compound & symmetry & system & functional & ²⁷Al quadrupolar coupling constant [MHz] & EFG asymmetry (V$_{xx}$ − V$_{yy}$)/V$_{zz}$ & net spin within the atom's Voronoi cell [electrons] & local s-channel spin population (PAW-sphere projection) [electrons] & atomic p spin population ρ$_p$ (PAW sphere) [electrons] & N$_d$↑ − N$_d$↓ in the atom's PAW sphere [electrons] \\
\hline
wurtzite AlN & P6$_3$mc, hexagonal & (Be$_{Al}$ + Ti$_{Al}$) complex, charge +1, spin 1/2, about Cs symmetry, nucleus: Al with 4 N at 1.87 to 1.89 Å, 1.89 Å from the atom with the most spin & hybrid DFT (HSE06) & 4.45 & 0.14 & -0.001 & -0.003 & -0.005 & 0.004 \\